Relaxed structures from a DFT study of these cases:
- bis(ethylcyclopentadienyl)ruthenium adsorbed on a full inhibitor layer of (dimethylamino)trimethylsilane (bound by SiMe3(NMe2) → SiC3H9* + C2H6N*; 1.1 per nm²) on Mo(110), with half a layer of O in threefold hollows (2×1)
- the reaction Ru(EtCp)2 → C14H17Ru* + H* (by C-H scission, on the surface's metal atoms; Ru(EtCp)2 = bis(ethylcyclopentadienyl)ruthenium) at a full inhibitor layer of (dimethylamino)trimethylsilane (bound by SiMe3(NMe2) → SiC3H9* + C2H6N*; 1.1 per nm²) on Mo(110), with half a layer of O in threefold hollows (2×1)
- the reaction [C2H6N]* + Ru(EtCp)2 → EtCp* + [C2H6N]Ru(EtCp) (Ru(EtCp)2 = bis(ethylcyclopentadienyl)ruthenium) at a full inhibitor layer of (dimethylamino)trimethylsilane (bound by SiMe3(NMe2) → SiC3H9* + C2H6N*; 1.1 per nm²) on Mo(110), with half a layer of O in threefold hollows (2×1)
- bis(ethylcyclopentadienyl)ruthenium adsorbed on a full inhibitor layer of (dimethylamino)trimethylsilane (bound by SiMe3(NMe2) → SiC3H9* + C2H6N*; 1.1 per nm²), less one molecule per cell, on Mo(110), with half a layer of O in threefold hollows (2×1)
- the reaction Ru(EtCp)2 → C14H17Ru* + H* (by C-H scission, on the surface's metal atoms; Ru(EtCp)2 = bis(ethylcyclopentadienyl)ruthenium) at a full inhibitor layer of (dimethylamino)trimethylsilane (bound by SiMe3(NMe2) → SiC3H9* + C2H6N*; 1.1 per nm²), less one molecule per cell, on Mo(110), with half a layer of O in threefold hollows (2×1)

They can include metastable forms and reference structures, such as a clean host or a free molecule. Learned potentials proposed many of the starting structures, and made any amorphous part.

A slab (C24H48Mo104N2O13RuSi2), relaxed in r2SCAN+rVV10 with the first 52 atoms held:
194
Lattice="13.7045 0 0 -5.4097 13.2607 0 0 0 30" pbc="T T F"
Mo 2.164 0.51 6
Mo 9.016 0.51 6
Mo -0.361 1.53 6
Mo 6.492 1.53 6
Mo 3.967 2.55 6
Mo 10.819 2.55 6
Mo 1.443 3.57 6
Mo 8.295 3.57 6
Mo -1.082 4.59 6
Mo 5.77 4.59 6
Mo 3.246 5.61 6
Mo 10.098 5.61 6
Mo 0.721 6.63 6
Mo 7.573 6.63 6
Mo -1.803 7.65 6
Mo 5.049 7.65 6
Mo 2.525 8.671 6
Mo 9.377 8.671 6
Mo 0 9.691 6
Mo 6.852 9.691 6
Mo -2.525 10.711 6
Mo 4.328 10.711 6
Mo 1.803 11.731 6
Mo 8.655 11.731 6
Mo -0.721 12.751 6
Mo 6.131 12.751 6
Mo 0 0 8.223
Mo 6.852 0 8.223
Mo 4.328 1.02 8.223
Mo 11.18 1.02 8.223
Mo 1.803 2.04 8.223
Mo 8.655 2.04 8.223
Mo -0.721 3.06 8.223
Mo 6.131 3.06 8.223
Mo 3.606 4.08 8.223
Mo 10.459 4.08 8.223
Mo 1.082 5.1 8.223
Mo 7.934 5.1 8.223
Mo -1.443 6.12 8.223
Mo 5.41 6.12 8.223
Mo 2.885 7.14 8.223
Mo 9.737 7.14 8.223
Mo 0.361 8.161 8.223
Mo 7.213 8.161 8.223
Mo -2.164 9.181 8.223
Mo 4.688 9.181 8.223
Mo 2.164 10.201 8.223
Mo 9.016 10.201 8.223
Mo -0.361 11.221 8.223
Mo 6.492 11.221 8.223
Mo -2.885 12.241 8.223
Mo 3.967 12.241 8.223
Mo 2.179 0.521 10.439
Mo 3.971 2.566 10.44
Mo 8.328 3.56 10.448
Mo 5.806 4.596 10.379
Mo 3.251 5.595 10.414
Mo 0.725 6.636 10.414
Mo -1.777 7.658 10.423
Mo 9.373 8.69 10.445
Mo 6.889 9.697 10.44
Mo 4.354 10.694 10.407
Mo 1.822 11.722 10.418
Mo 9.024 0.479 10.461
Mo 6.519 1.532 10.472
Mo -0.334 1.554 10.479
Mo 10.831 2.571 10.477
Mo 1.42 3.558 10.506
Mo -1.085 4.601 10.49
Mo 10.116 5.622 10.465
Mo 7.579 6.621 10.467
Mo 5.071 7.642 10.464
Mo 2.522 8.657 10.477
Mo 0.012 9.682 10.487
Mo -2.522 10.713 10.514
Mo 8.67 11.748 10.463
Mo -0.721 12.762 10.476
Mo 6.139 12.76 10.482
Mo 3.778 4.122 12.532
Mo 4.306 0.99 12.649
Mo 11.265 1.055 12.626
Mo 6.135 3.062 12.614
Mo 7.864 5.138 12.63
Mo -1.276 6.075 12.631
Mo 9.871 7.147 12.562
Mo 2.833 7.194 12.625
Mo 4.82 9.2 12.594
Mo 2.282 10.226 12.606
Mo -5.183 13.209 12.621
Mo 1.481 13.25 12.641
Mo 1.913 2.075 12.73
Mo 8.742 2.09 12.739
Mo 1.209 5.162 12.651
Mo 5.366 6.136 12.654
Mo 0.309 8.162 12.703
Mo 7.306 8.196 12.745
Mo -2.192 9.191 12.676
Mo -0.145 11.218 12.656
Mo 6.447 11.241 12.655
Mo -2.827 12.245 12.708
Mo 3.915 12.226 12.664
Mo 10.374 4.048 12.818
Mo 8.942 10.177 12.803
Mo -0.789 2.982 12.966
H 12.846 1.219 13.649
O 5.953 1.425 13.782
O 2.225 3.872 13.761
O 9.479 5.626 13.784
O 4.463 7.604 13.784
O 5.528 12.664 13.793
O 8.446 0.365 13.867
O -1.697 4.602 13.902
O 6.945 6.496 13.855
O -0.586 9.582 13.853
O -3.085 10.587 13.867
O 8.033 11.707 13.861
O 1.895 8.526 14.088
O -1.26 12.623 14.106
N 9.427 2.995 14.534
N 8.209 8.987 14.514
H 10.093 7.996 14.728
H 11.118 1.752 14.889
H 7.687 4.206 14.886
H 1.727 1.305 14.962
C 0.017 2.812 15.02
H 6.466 10.12 15.022
C 9.2 8.27 15.314
C 10.255 2.18 15.406
C 8.432 3.609 15.42
C 1.193 2.107 15.487
C 7.182 9.429 15.472
H 3.657 6.288 15.642
H 0.839 10.935 15.558
H 1.989 5.69 15.73
H 8.778 7.35 15.731
H 1.552 12.553 15.67
H 9.665 1.357 15.818
H 3.95 1.864 15.825
Si 2.046 8.2 15.755
H 6.63 8.556 15.843
Si -0.921 12.672 15.771
H 7.888 2.822 15.958
C 0.751 11.906 16.043
C -0.339 3.669 16.119
H -1.186 4.34 16.119
H 8.922 4.268 16.147
C 2.672 6.473 16.071
H -0.272 7.483 16.127
H 9.568 8.914 16.122
H 4.276 9.14 16.101
H 3.09 10.45 16.057
H 10.675 2.779 16.22
H 5.615 1.53 16.264
H 7.646 9.937 16.324
H -2.273 10.679 16.27
H 8.185 12.053 16.265
H 5.732 13.071 16.293
C 4.591 1.172 16.373
H -0.174 9.225 16.369
C 3.272 9.435 16.416
H -3.243 12.143 16.405
C 0.353 8.287 16.532
C -2.262 11.712 16.621
C 1.602 2.632 16.758
Ru -0.269 1.596 16.937
C 11.893 0 17.046
C 7.791 12.691 17.041
H 0.915 11.758 17.116
C 0.624 3.586 17.169
H 2.761 6.364 17.159
H 2.462 2.33 17.331
H 4.32 1.215 17.432
H 3.256 9.458 17.51
H 0.448 8.119 17.61
H -2.111 11.72 17.704
H 9.736 1.457 17.947
H 0.873 5.45 18.138
C 11.755 0.832 18.202
C -5.228 13.162 18.201
H 11.066 3.554 18.348
C 0.635 4.416 18.416
H -4.218 12.915 18.49
C 10.512 1.495 18.713
H -0.377 4.444 18.83
C 13.001 0.776 18.904
H 2.65 3.996 19.102
C 10.715 2.934 19.176
C 1.623 3.937 19.47
H 10.133 0.899 19.553
H 9.785 3.357 19.56
H 1.426 2.898 19.743
H -0.483 1.28 19.834
H 11.462 2.993 19.97
H 1.558 4.546 20.373

A slab (C10H30Mo104N2O13Si2), relaxed in r2SCAN+rVV10 with the first 52 atoms held:
161
Lattice="13.7045 0 0 -5.4097 13.2607 0 0 0 25" pbc="T T F"
Mo 2.164 0.51 6
Mo 9.016 0.51 6
Mo -0.361 1.53 6
Mo 6.492 1.53 6
Mo 3.967 2.55 6
Mo 10.819 2.55 6
Mo 1.443 3.57 6
Mo 8.295 3.57 6
Mo -1.082 4.59 6
Mo 5.77 4.59 6
Mo 3.246 5.61 6
Mo 10.098 5.61 6
Mo 0.721 6.63 6
Mo 7.573 6.63 6
Mo -1.803 7.65 6
Mo 5.049 7.65 6
Mo 2.525 8.671 6
Mo 9.377 8.671 6
Mo 0 9.691 6
Mo 6.852 9.691 6
Mo -2.525 10.711 6
Mo 4.328 10.711 6
Mo 1.803 11.731 6
Mo 8.655 11.731 6
Mo -0.721 12.751 6
Mo 6.131 12.751 6
Mo 0 0 8.223
Mo 6.852 0 8.223
Mo 4.328 1.02 8.223
Mo 11.18 1.02 8.223
Mo 1.803 2.04 8.223
Mo 8.655 2.04 8.223
Mo -0.721 3.06 8.223
Mo 6.131 3.06 8.223
Mo 3.606 4.08 8.223
Mo 10.459 4.08 8.223
Mo 1.082 5.1 8.223
Mo 7.934 5.1 8.223
Mo -1.443 6.12 8.223
Mo 5.41 6.12 8.223
Mo 2.885 7.14 8.223
Mo 9.737 7.14 8.223
Mo 0.361 8.161 8.223
Mo 7.213 8.161 8.223
Mo -2.164 9.181 8.223
Mo 4.688 9.181 8.223
Mo 2.164 10.201 8.223
Mo 9.016 10.201 8.223
Mo -0.361 11.221 8.223
Mo 6.492 11.221 8.223
Mo -2.885 12.241 8.223
Mo 3.967 12.241 8.223
Mo 2.17 0.511 10.418
Mo -0.328 1.534 10.42
Mo 3.98 2.57 10.441
Mo 5.796 4.59 10.407
Mo 3.254 5.592 10.433
Mo 0.729 6.641 10.417
Mo -1.778 7.656 10.421
Mo 9.367 8.679 10.447
Mo 6.881 9.689 10.44
Mo 4.352 10.695 10.415
Mo 1.823 11.731 10.429
Mo 9.025 0.492 10.484
Mo 6.524 1.538 10.484
Mo 10.829 2.565 10.465
Mo 1.446 3.566 10.47
Mo 8.335 3.566 10.469
Mo -1.078 4.596 10.482
Mo 10.114 5.622 10.466
Mo 7.576 6.616 10.484
Mo 5.069 7.637 10.474
Mo 2.524 8.661 10.486
Mo 0.015 9.692 10.489
Mo -2.525 10.71 10.503
Mo 8.66 11.741 10.458
Mo -0.719 12.762 10.478
Mo 6.139 12.752 10.471
Mo 0.183 0.023 12.632
Mo 4.312 0.982 12.629
Mo 11.321 1.054 12.607
Mo 1.848 2.049 12.639
Mo 6.13 3.052 12.634
Mo 3.703 4.091 12.572
Mo -1.286 6.118 12.637
Mo 9.884 7.129 12.568
Mo 2.813 7.174 12.65
Mo 4.822 9.192 12.598
Mo 2.279 10.245 12.614
Mo 6.892 0.008 12.666
Mo -0.768 3.019 12.66
Mo 7.878 5.122 12.663
Mo 1.203 5.192 12.674
Mo 5.358 6.112 12.674
Mo 0.3 8.174 12.706
Mo -2.197 9.195 12.666
Mo -0.163 11.236 12.677
Mo 6.457 11.252 12.654
Mo 3.917 12.236 12.681
Mo -2.858 12.254 12.672
Mo 8.788 2.097 12.777
Mo 10.425 4.056 12.824
Mo 7.288 8.193 12.761
Mo 8.936 10.168 12.782
O 5.924 1.422 13.808
O 2.019 3.733 13.791
O -1.459 4.48 13.848
O 9.505 5.593 13.816
O 4.448 7.59 13.793
O -0.597 9.598 13.85
O -3.1 10.583 13.837
O 8.062 11.751 13.836
O 5.567 12.692 13.783
O 8.459 0.384 13.885
O 6.945 6.484 13.868
O 1.888 8.577 14.076
O -1.343 12.62 14.09
N 8.19 9.022 14.517
N 9.659 2.92 14.553
H 10.058 8.01 14.737
H 11.5 1.856 14.765
H 7.889 4.027 15.01
H 6.425 10.132 14.982
C 9.171 8.3 15.323
C 10.62 2.166 15.355
C 8.68 3.461 15.507
C 7.223 9.574 15.477
H 4.16 2.055 15.732
H 8.736 7.388 15.747
H 10.163 1.265 15.777
H 2.489 1.47 15.762
H 1.939 5.915 15.765
H 3.613 6.483 15.841
Si 2.024 8.404 15.765
Si -1.325 12.827 15.778
H 4.249 9.44 15.931
H 0.831 11.634 15.901
H 6.49 0.117 15.976
H 6.758 8.757 16.042
H 2.997 10.687 15.969
C 3.498 1.294 16.15
H 8.207 2.637 16.055
H 9.549 8.943 16.126
H 11.022 2.794 16.159
H 9.173 4.132 16.22
C 2.598 6.682 16.183
H -0.361 7.913 16.17
H 7.723 10.257 16.173
H -3.5 11.741 16.216
C 3.257 9.683 16.318
H -2.191 10.569 16.323
C 0.436 12.564 16.317
H -0.063 9.636 16.364
C 0.355 8.648 16.548
C -2.474 11.595 16.562
H 3.457 1.438 17.234
H 2.572 6.566 17.272
H 3.32 9.716 17.409
H 0.505 12.496 17.406
H 0.448 8.502 17.629
H -2.454 11.721 17.649

A slab (C15H33Mo104NO13Si2), relaxed in r2SCAN+rVV10 with the first 52 atoms held:
168
Lattice="13.7045 0 0 -5.4097 13.2607 0 0 0 30" pbc="T T F"
Mo 2.164 0.51 6
Mo 9.016 0.51 6
Mo -0.361 1.53 6
Mo 6.492 1.53 6
Mo 3.967 2.55 6
Mo 10.819 2.55 6
Mo 1.443 3.57 6
Mo 8.295 3.57 6
Mo -1.082 4.59 6
Mo 5.77 4.59 6
Mo 3.246 5.61 6
Mo 10.098 5.61 6
Mo 0.721 6.63 6
Mo 7.573 6.63 6
Mo -1.803 7.65 6
Mo 5.049 7.65 6
Mo 2.525 8.671 6
Mo 9.377 8.671 6
Mo 0 9.691 6
Mo 6.852 9.691 6
Mo -2.525 10.711 6
Mo 4.328 10.711 6
Mo 1.803 11.731 6
Mo 8.655 11.731 6
Mo -0.721 12.751 6
Mo 6.131 12.751 6
Mo 0 0 8.223
Mo 6.852 0 8.223
Mo 4.328 1.02 8.223
Mo 11.18 1.02 8.223
Mo 1.803 2.04 8.223
Mo 8.655 2.04 8.223
Mo -0.721 3.06 8.223
Mo 6.131 3.06 8.223
Mo 3.606 4.08 8.223
Mo 10.459 4.08 8.223
Mo 1.082 5.1 8.223
Mo 7.934 5.1 8.223
Mo -1.443 6.12 8.223
Mo 5.41 6.12 8.223
Mo 2.885 7.14 8.223
Mo 9.737 7.14 8.223
Mo 0.361 8.161 8.223
Mo 7.213 8.161 8.223
Mo -2.164 9.181 8.223
Mo 4.688 9.181 8.223
Mo 2.164 10.201 8.223
Mo 9.016 10.201 8.223
Mo -0.361 11.221 8.223
Mo 6.492 11.221 8.223
Mo -2.885 12.241 8.223
Mo 3.967 12.241 8.223
Mo 2.188 0.52 10.427
Mo -0.347 1.551 10.445
Mo 5.797 4.588 10.415
Mo 3.269 5.601 10.433
Mo 0.747 6.637 10.424
Mo -1.781 7.668 10.405
Mo 6.889 9.68 10.443
Mo 4.353 10.706 10.403
Mo 1.816 11.729 10.425
Mo -0.705 12.75 10.429
Mo 9.039 0.505 10.489
Mo 6.514 1.53 10.492
Mo 3.976 2.543 10.485
Mo 10.839 2.561 10.465
Mo 1.442 3.567 10.493
Mo 8.331 3.56 10.455
Mo -1.079 4.601 10.476
Mo 10.107 5.624 10.458
Mo 7.578 6.611 10.486
Mo 5.078 7.644 10.48
Mo 2.531 8.663 10.482
Mo 9.371 8.691 10.45
Mo 0.012 9.685 10.478
Mo -2.53 10.717 10.489
Mo 8.669 11.75 10.463
Mo 6.139 12.737 10.457
Mo 0.168 0.01 12.6
Mo 6.222 3.079 12.637
Mo 3.794 4.089 12.601
Mo 1.208 5.135 12.638
Mo -1.288 6.171 12.589
Mo 9.88 7.15 12.571
Mo 4.795 9.187 12.601
Mo 2.331 10.223 12.596
Mo -0.242 11.257 12.624
Mo 6.454 11.254 12.633
Mo 4.292 1.035 12.677
Mo 11.297 1.06 12.658
Mo 1.775 2.042 12.706
Mo 8.772 2.068 12.681
Mo 7.889 5.112 12.679
Mo 5.364 6.107 12.693
Mo 2.84 7.165 12.676
Mo 0.334 8.181 12.688
Mo -2.199 9.2 12.672
Mo 3.898 12.228 12.67
Mo -2.763 12.253 12.656
Mo 1.382 13.258 12.691
Mo -0.771 3.027 12.772
Mo 10.415 4.062 12.776
Mo 7.312 8.195 12.766
Mo 8.948 10.181 12.797
O 8.426 0.409 13.83
O 5.933 1.455 13.818
O 0.919 3.53 13.819
O -1.597 4.643 13.777
O 9.516 5.594 13.802
O 4.481 7.583 13.809
O -0.559 9.638 13.806
O -3.052 10.646 13.848
O 8.054 11.767 13.826
O 5.506 12.58 13.814
O 6.969 6.484 13.877
O 3.349 2.475 14.087
O 1.897 8.607 14.079
N 8.179 9.06 14.53
H 10.015 7.998 14.782
H 11.513 0.864 14.933
C 11.544 1.956 14.874
H 6.388 10.147 14.96
H 9.329 2.212 15.083
C 10.296 2.717 15.062
C 9.156 8.366 15.365
H 7.863 4.157 15.477
C 7.194 9.616 15.471
C 12.529 2.602 15.686
H -0.157 2.26 15.797
Si 3.325 2.495 15.79
H 2.756 4.885 15.835
Si 1.746 8.673 15.773
H 1.56 0.729 15.867
H 0.541 6.504 15.869
H 8.691 7.509 15.864
H -0.597 7.861 15.887
H 0.407 10.757 15.907
H 2.14 11.119 15.855
H 3.173 0.043 16.026
H 5.549 3.526 16.01
C 10.583 3.749 16
H 9.768 5.678 16.064
H 6.743 8.801 16.05
H 9.573 9.05 16.113
H 5.681 1.778 16.199
H 1.32 3.942 16.217
H 7.676 10.324 16.154
C 2.543 0.89 16.318
C 11.948 3.675 16.34
H 3.647 7.132 16.251
C 0.37 7.513 16.257
H 4.165 8.813 16.27
C 1.388 10.433 16.258
C 5.06 2.643 16.431
C 2.396 4.002 16.374
C 8.171 4.316 16.514
C 3.351 8.14 16.545
C 9.632 4.727 16.59
H 7.521 5.091 16.926
H -1.254 4.359 17.012
H 7.989 3.388 17.06
H 0.312 7.441 17.348
H 1.412 10.526 17.348
H 2.424 0.859 17.405
H 2.596 4.159 17.438
H 5.026 2.776 17.517
H 9.927 4.906 17.629
H 3.244 8.165 17.634

A slab (C19H33Mo104NO13RuSi), relaxed in r2SCAN+rVV10 with the first 52 atoms held:
172
Lattice="13.7045 0 0 -5.4097 13.2607 0 0 0 27.5" pbc="T T F"
Mo 2.164 0.51 6
Mo 9.016 0.51 6
Mo -0.361 1.53 6
Mo 6.492 1.53 6
Mo 3.967 2.55 6
Mo 10.819 2.55 6
Mo 1.443 3.57 6
Mo 8.295 3.57 6
Mo -1.082 4.59 6
Mo 5.77 4.59 6
Mo 3.246 5.61 6
Mo 10.098 5.61 6
Mo 0.721 6.63 6
Mo 7.573 6.63 6
Mo -1.803 7.65 6
Mo 5.049 7.65 6
Mo 2.525 8.671 6
Mo 9.377 8.671 6
Mo 0 9.691 6
Mo 6.852 9.691 6
Mo -2.525 10.711 6
Mo 4.328 10.711 6
Mo 1.803 11.731 6
Mo 8.655 11.731 6
Mo -0.721 12.751 6
Mo 6.131 12.751 6
Mo 0 0 8.223
Mo 6.852 0 8.223
Mo 4.328 1.02 8.223
Mo 11.18 1.02 8.223
Mo 1.803 2.04 8.223
Mo 8.655 2.04 8.223
Mo -0.721 3.06 8.223
Mo 6.131 3.06 8.223
Mo 3.606 4.08 8.223
Mo 10.459 4.08 8.223
Mo 1.082 5.1 8.223
Mo 7.934 5.1 8.223
Mo -1.443 6.12 8.223
Mo 5.41 6.12 8.223
Mo 2.885 7.14 8.223
Mo 9.737 7.14 8.223
Mo 0.361 8.161 8.223
Mo 7.213 8.161 8.223
Mo -2.164 9.181 8.223
Mo 4.688 9.181 8.223
Mo 2.164 10.201 8.223
Mo 9.016 10.201 8.223
Mo -0.361 11.221 8.223
Mo 6.492 11.221 8.223
Mo -2.885 12.241 8.223
Mo 3.967 12.241 8.223
Mo 2.188 0.515 10.43
Mo -0.337 1.544 10.426
Mo 10.842 2.554 10.428
Mo 8.321 3.565 10.426
Mo 5.791 4.59 10.424
Mo 3.271 5.606 10.426
Mo 0.751 6.635 10.432
Mo -1.774 7.656 10.421
Mo 4.352 10.713 10.416
Mo 1.822 11.732 10.435
Mo -0.703 12.754 10.435
Mo 9.027 0.509 10.482
Mo 6.5 1.528 10.485
Mo 3.978 2.545 10.482
Mo 1.454 3.57 10.486
Mo -1.068 4.593 10.481
Mo 10.113 5.609 10.474
Mo 7.581 6.618 10.492
Mo 5.079 7.648 10.485
Mo 2.534 8.669 10.491
Mo 9.376 8.68 10.461
Mo 0.016 9.685 10.484
Mo 6.887 9.693 10.451
Mo -2.526 10.713 10.487
Mo 8.669 11.749 10.469
Mo 6.139 12.754 10.476
Mo 0.147 0.018 12.611
Mo 11.305 1.052 12.631
Mo 8.791 2.061 12.63
Mo 6.253 3.088 12.625
Mo 3.743 4.106 12.628
Mo 1.226 5.137 12.648
Mo -1.289 6.149 12.628
Mo 9.894 7.151 12.596
Mo 4.808 9.201 12.615
Mo 2.332 10.23 12.613
Mo -0.234 11.26 12.627
Mo -2.765 12.248 12.641
Mo 6.8 0.009 12.704
Mo 4.287 1.028 12.696
Mo 1.767 2.05 12.698
Mo -0.752 3.071 12.69
Mo 10.427 4.074 12.682
Mo 7.886 5.105 12.677
Mo 5.382 6.127 12.693
Mo 2.859 7.15 12.686
Mo 0.334 8.166 12.699
Mo -2.183 9.195 12.674
Mo 6.459 11.257 12.661
Mo 3.907 12.236 12.689
Mo 7.319 8.2 12.771
Mo 8.959 10.178 12.796
O 8.46 0.45 13.82
O 5.946 1.484 13.817
O 3.422 2.498 13.815
O 0.899 3.524 13.822
O -1.629 4.545 13.81
O 9.54 5.518 13.787
O 4.5 7.588 13.816
O -0.548 9.637 13.81
O -3.038 10.643 13.838
O 8.067 11.751 13.833
O 5.554 12.694 13.798
O 6.999 6.49 13.873
O 1.91 8.596 14.069
N 8.236 9.016 14.522
H 10.095 7.968 14.719
H 6.442 10.067 14.995
H 11.293 1.92 15.143
C 9.221 8.287 15.318
H 8.343 3.372 15.429
C 7.267 9.55 15.49
H 5.902 3.751 15.828
H 8.779 7.395 15.773
Si 1.764 8.671 15.773
H 2.195 11.116 15.774
H 10.132 5.383 15.909
H 0.486 6.539 15.902
H -0.606 7.936 15.906
H 0.463 10.777 15.914
H -0.277 3.319 16.036
C 11.703 1.89 16.148
H 6.808 5.251 16.086
H 6.84 8.727 16.077
H 9.638 8.934 16.098
H 5.798 11.907 16.123
H 4.2 8.689 16.237
H 7.752 10.264 16.163
C 1.455 10.448 16.228
H 9.409 0.381 16.283
H 3.575 7.043 16.273
C 0.353 7.561 16.27
C 7.96 3.443 16.457
C 6.652 4.237 16.46
C 3.348 8.077 16.538
C -0.888 2.649 16.624
H 7.772 2.416 16.783
C 9.992 5.029 16.919
H 4.35 11.252 16.906
C 5.164 11.974 17.007
C 10.038 0.14 17.145
C 11.155 1.129 17.23
C 9.012 4.061 17.322
H 1.53 10.572 17.313
H 0.303 7.509 17.362
H 6.243 4.305 17.471
H 3.255 8.139 17.627
Ru 11.001 3.254 17.671
H 5.761 11.693 17.878
H 9.409 0.219 18.037
C -0.735 2.356 18.013
C 10.767 5.393 18.061
H -2.114 6.091 18.072
C 11.951 1.425 18.385
H 0.017 2.769 18.667
C 9.19 3.842 18.727
C 10.272 4.657 19.181
H 8.604 3.166 19.333
H 11.8 1.011 19.371
H 10.648 4.708 20.192

A slab (C19H33Mo104NO13RuSi), relaxed in r2SCAN+rVV10 with the first 52 atoms held:
172
Lattice="13.7045 0 0 -5.4097 13.2607 0 0 0 27.5" pbc="T T F"
Mo 2.164 0.51 6
Mo 9.016 0.51 6
Mo -0.361 1.53 6
Mo 6.492 1.53 6
Mo 3.967 2.55 6
Mo 10.819 2.55 6
Mo 1.443 3.57 6
Mo 8.295 3.57 6
Mo -1.082 4.59 6
Mo 5.77 4.59 6
Mo 3.246 5.61 6
Mo 10.098 5.61 6
Mo 0.721 6.63 6
Mo 7.573 6.63 6
Mo -1.803 7.65 6
Mo 5.049 7.65 6
Mo 2.525 8.671 6
Mo 9.377 8.671 6
Mo 0 9.691 6
Mo 6.852 9.691 6
Mo -2.525 10.711 6
Mo 4.328 10.711 6
Mo 1.803 11.731 6
Mo 8.655 11.731 6
Mo -0.721 12.751 6
Mo 6.131 12.751 6
Mo 0 0 8.223
Mo 6.852 0 8.223
Mo 4.328 1.02 8.223
Mo 11.18 1.02 8.223
Mo 1.803 2.04 8.223
Mo 8.655 2.04 8.223
Mo -0.721 3.06 8.223
Mo 6.131 3.06 8.223
Mo 3.606 4.08 8.223
Mo 10.459 4.08 8.223
Mo 1.082 5.1 8.223
Mo 7.934 5.1 8.223
Mo -1.443 6.12 8.223
Mo 5.41 6.12 8.223
Mo 2.885 7.14 8.223
Mo 9.737 7.14 8.223
Mo 0.361 8.161 8.223
Mo 7.213 8.161 8.223
Mo -2.164 9.181 8.223
Mo 4.688 9.181 8.223
Mo 2.164 10.201 8.223
Mo 9.016 10.201 8.223
Mo -0.361 11.221 8.223
Mo 6.492 11.221 8.223
Mo -2.885 12.241 8.223
Mo 3.967 12.241 8.223
Mo 2.188 0.515 10.427
Mo -0.339 1.544 10.426
Mo 10.842 2.555 10.427
Mo 8.322 3.565 10.426
Mo 5.792 4.591 10.425
Mo 3.272 5.606 10.427
Mo 0.751 6.635 10.432
Mo -1.776 7.658 10.421
Mo 4.352 10.713 10.416
Mo 1.824 11.731 10.437
Mo -0.703 12.755 10.432
Mo 9.028 0.509 10.481
Mo 6.501 1.528 10.484
Mo 3.979 2.546 10.482
Mo 1.454 3.569 10.485
Mo -1.068 4.593 10.481
Mo 10.112 5.609 10.476
Mo 7.581 6.618 10.494
Mo 5.079 7.647 10.486
Mo 2.533 8.669 10.492
Mo 9.375 8.679 10.464
Mo 0.016 9.685 10.482
Mo 6.887 9.693 10.453
Mo -2.527 10.713 10.486
Mo 8.669 11.748 10.468
Mo 6.138 12.754 10.478
Mo 0.147 0.019 12.603
Mo 11.302 1.051 12.635
Mo 8.793 2.06 12.624
Mo 6.253 3.087 12.623
Mo 3.743 4.106 12.631
Mo 1.226 5.133 12.645
Mo -1.289 6.152 12.627
Mo 9.893 7.15 12.603
Mo 4.806 9.202 12.616
Mo 2.333 10.23 12.613
Mo -0.236 11.265 12.622
Mo -2.764 12.246 12.639
Mo 6.801 0.011 12.701
Mo 4.286 1.027 12.693
Mo 1.768 2.049 12.692
Mo -0.757 3.069 12.692
Mo 10.429 4.076 12.684
Mo 7.888 5.105 12.682
Mo 5.383 6.127 12.696
Mo 2.86 7.146 12.687
Mo 0.332 8.165 12.698
Mo -2.183 9.196 12.676
Mo 6.457 11.258 12.663
Mo 3.911 12.237 12.691
Mo 7.314 8.202 12.776
Mo 8.958 10.175 12.796
O 8.461 0.451 13.814
O 5.943 1.483 13.814
O 3.42 2.495 13.814
O 0.897 3.517 13.818
O -1.623 4.551 13.81
O 9.543 5.516 13.793
O 4.501 7.591 13.818
O -0.538 9.653 13.802
O -3.039 10.642 13.838
O 8.066 11.746 13.826
O 5.56 12.704 13.808
O 6.997 6.486 13.879
O 1.907 8.579 14.066
N 8.222 9.027 14.53
H 10.08 7.976 14.72
H 6.456 10.126 15.018
C 9.2 8.28 15.319
H 10.209 3.217 15.519
C 7.266 9.577 15.504
H 0.356 0.042 15.639
H 12.767 2.209 15.582
H 7.772 2.588 15.621
H 7.962 4.354 15.714
H 1.438 1.444 15.817
H 10.995 5.811 15.828
H 8.76 7.377 15.752
Si 1.782 8.643 15.774
H 1.085 11.019 15.816
H 0.009 6.892 15.93
H 2.849 10.886 15.877
H -0.69 8.522 15.966
H 0.597 4.456 16.09
H 6.82 8.759 16.08
H 9.613 8.91 16.115
C 8.167 3.409 16.226
H 3.134 6.607 16.191
H 7.774 10.267 16.186
C 1.914 10.44 16.232
C 0.622 0.883 16.283
C 0.154 7.914 16.295
H 4.148 8.045 16.263
C -0.582 1.792 16.534
C 9.668 3.243 16.474
C 3.164 7.65 16.517
H 12.293 1.21 16.945
C 10.794 5.575 16.863
H 9.855 2.278 16.957
C 0.383 4.15 17.105
H 1.003 0.478 17.224
H 7.617 3.421 17.17
C 10.212 4.347 17.32
H 1.889 10.555 17.32
H 0.129 7.854 17.387
C -0.233 2.906 17.464
H 3.057 7.661 17.606
C 11.073 6.396 18.001
H -2.185 7.378 17.982
Ru -1.487 4.549 18.138
C 0.66 4.88 18.302
H 1.121 5.854 18.361
C 10.139 4.42 18.751
C -0.328 2.878 18.894
C 10.668 5.68 19.171
H 9.753 3.646 19.398
C 0.219 4.093 19.411
H -0.751 2.072 19.477
H 10.755 6.026 20.189
H 0.283 4.371 20.452
